First-principles data

Task: estimate the r2SCAN result for PuCa₃N₄ (space group P2/c).
Answer: electron effective mass along c 4.6 m_0

Task: estimate the r2SCAN result for tetragonal Ba$_3$ZnON$_2$ (space group P4/mmm, tetragonal).
Answer: m$_e$* (∥ ab) 1.0 m_0 and electron effective mass along c 0.32 m_0

Task: estimate the r²SCAN+rVV10 result for Rb3La2CeS6 (space group C2/m).
Answer: effective electron mass along c* 0.91 m_0, m$_e$* along a 1.1 m_0 and electron effective mass along b 1.1 m_0

Q: What does r²SCAN+rVV10 give for orthorhombic SiNF (space group Pmn2$_1$, orthorhombic)?
A: The m$_e$* along a is 0.25 m_0, the electron effective mass along c is 1.2 m_0 and the electron effective mass along b is 9.3 m_0.

Task: estimate the r2SCAN result for orthorhombic CaMnOSe (space group Cmc2$_1$, orthorhombic).
Answer: electron effective mass along c 0.72 m_0, m$_e$* along a 0.73 m_0 and electron effective mass along b 0.76 m_0

Q: What does r²SCAN+U give for monoclinic Al$_2$V$_2$O$_7$ (space group C2/c, monoclinic)?
A: The electron effective mass along b is 5.2 m_0, the electron effective mass at 9° from the normal to the ab plane is 10 m_0 and the electron m* at 9° relative to the a axis is 34 m_0.

Q: What does r²SCAN+U give for triclinic MnFe$_3$V$_2$(PO$_4$)$_6$ (space group P1, triclinic)?
A: The effective mass of electrons at an angle of 2° to [11$\bar{1}$] is 8.1 m_0 and the effective mass of electrons at an angle of 3° to [1$\bar{1}$1] is 10 m_0.

Q: What does r²SCAN+U give for triclinic NiFe$_2$Ti$_3$(PO$_4$)$_6$ (space group P1, triclinic)?
A: The effective mass of electrons at an angle of 10° to [111] is 14 m_0, the effective mass of electrons at an angle of 11° to [1$\bar{1}$0] is 36 m_0 and the electron effective mass at 16° from the normal to the ab plane is 50 m_0.

Q: What does r²SCAN+U+rVV10 give for orthorhombic chromium diiodide?
A: The m$_e$* along a is 0.69 m_0, the electron effective mass along c is 9.3 m_0 and the electron effective mass along b is 24 m_0.

Q: What does r2SCAN give for rhombohedral Ba$_2$Sr(BO$_3$)$_2$ (space group R$\bar{3}$m, rhombohedral)?
A: The m$_e$* (∥ ab) is 0.72 m_0 and the electron effective mass along c is 0.42 m_0.

Q: What does r²SCAN+rVV10 give for monoclinic C$_5$H$_5$N$_3$O$_4$ (space group P2$_1$/c, monoclinic)?
A: The electron effective mass along b is 11 m_0 and the electron m* at 3° relative to the a axis is 16 m_0.

Q: What does r²SCAN+rVV10 give for tetragonal Ba$_2$Sr$_2$Bi$_2$Se (space group I4/mmm, tetragonal)?
A: The m$_e$* (∥ ab) is 0.23 m_0 and the electron effective mass along c is 1.1 m_0.

Task: estimate the r2SCAN result for trigonal Na$_2$Sn(PO$_4$)$_2$ (space group P$\bar{3}$, trigonal).
Answer: m$_e$* (∥ ab) 0.61 m_0 and electron effective mass along c 0.72 m_0

Task: estimate the r²SCAN+rVV10 result for Cs5NbS4Br2 (space group Amm2).
Answer: electron effective mass along c 1.1 m_0, electron effective mass along b 2.7 m_0 and m$_e$* along a 7.5 m_0

Q: What does r²SCAN+rVV10 give for triclinic C$_{28}$H$_{36}$N$_2$ (space group P$\bar{1}$, triclinic)?
A: The electron effective mass at 11° from the normal to the ab plane is 3.1 m_0, the electron m* at 22° relative to the a axis is 12 m_0 and the effective mass of electrons at an angle of 10° to [1$\bar{1}$0] is 22 m_0.

Q: What does r²SCAN+rVV10 give for monoclinic Sn$_4$TeS$_3$ (space group Pm, monoclinic)?
A: The electron effective mass at 10° from the normal to the bc plane is 0.26 m_0, the electron effective mass at 10° from the c axis is 0.76 m_0 and the electron effective mass along b is 0.99 m_0.